Within HSEsol, an ultrathin sheet of PbI2 (lead iodide) is found to have a calculated electronic band gap of 3.19 eV.
R8 Sn (R-3) was studied in PET-OMAD-S (machine-learned potential), where its shear modulus (VRH average) equals 19.84 GPa, its E_VRH equals 50.97 GPa, its C11 equals 66.68 GPa, its C12 equals 24.55 GPa, its C13 equals 26.93 GPa and its C33 equals 64.45 GPa. When Sn (I41/amd) is measured, the shear modulus is 21 GPa (polycrystal, rolled). When Sn (body-centred tetragonal, I41/amd) is measured, the Young's modulus is 55 GPa.